Sr$_{2}$CuF$_{6}$ [Cmce, No. 64], -1% uniaxial strain along [100] by PET-OMat-S (machine-learned potential) => strain energy per atom 0.445 meV/atom, uniaxial stress (tension positive) -0.915 GPa
Mg$_{2}$Sc$_{6}$O [Fm-3m, No. 225], -4.5% biaxial strain in the (110) plane, other dimensions held by PET-OMat-S (machine-learned potential) => strain energy per atom 43.20 meV/atom, avg. in-plane stress (+ = tension) -8.031 GPa
Na3Ag3As2 [R-3m], +3.6% uniaxial strain along [1-100], other dimensions held by r2SCAN => strain energy per atom 5.051 meV/atom, uniaxial stress (tension positive) 1.951 GPa
V3Mo2 [R-3m], +3% uniaxial strain along [11-20] by PET-OMat-S (machine-learned potential) => strain energy per atom 3.801 meV/atom, uniaxial stress (tension positive) 2.865 GPa
MgCd$_{4}$S$_{3}$Te$_{2}$ [R3m, No. 160], -1.5% uniaxial strain along [0001] by PBEsol => strain energy per atom 1.287 meV/atom, uniaxial stress (tension positive) -0.890 GPa
Mg$_{2}$ZrPbO$_{6}$ [R3, No. 146], +2% biaxial strain in the (0001) plane by PBEsol => strain energy per atom 8.299 meV/atom, avg. in-plane stress (+ = tension) 5.807 GPa
Sc$_{2}$Se$_{2}$Te [Immm, No. 71], -1% biaxial strain in the (001) plane by LDA => strain energy per atom 2.225 meV/atom, avg. in-plane stress (+ = tension) -1.391 GPa
Ir$_{8}$Ni$_{3}$ [C2/m, No. 12], +1.5% uniaxial strain along [001], other dimensions held by PET-OMat-S (machine-learned potential) => strain energy per atom 4.125 meV/atom, uniaxial stress (tension positive) 6.345 GPa
C$_{18}$H$_{12}$Br$_{4}$ [P-1, No. 2], +1.2% biaxial strain in the (001) plane by PET-OMAD-S+D3(BJ) (machine-learned potential) => strain energy per atom 0.217 meV/atom, avg. in-plane stress (+ = tension) 0.239 GPa
Ru$_{3}$OsTe$_{4}$Se$_{4}$ [C2/m, No. 12], +1.5% uniaxial strain along [100], other dimensions held by PBEsol => strain energy per atom 2.475 meV/atom, uniaxial stress (tension positive) 2.649 GPa
Ga$_{6}$N$_{2}$P$_{3}$As [P3m1, No. 156], +4.5% shear strain between [1-100] and [0001] by PBEsol => strain energy per atom 4.957 meV/atom, shear stress 1.991 GPa
Hf$_{4}$AgIn$_{3}$ [I4/mmm, No. 139], +3% biaxial strain in the (100) plane by PET-OMat-S (machine-learned potential) => strain energy per atom 11.32 meV/atom, avg. in-plane stress (+ = tension) 2.684 GPa